Calculated properties

| crystal | symmetry | method | magnetization M [μB/atom] |
|---|---|---|---|
| USI3 | Imma | r2SCAN+rVV10 | 0.2 |